Task: estimate the DFT (PBEsol) result for tetragonal GeS2 (I-42d).
Answer: elastic Debye temperature 241.6 K
As measured, GeS2 (amorphous) has a Debye temperature of 170 K (low-temperature limit).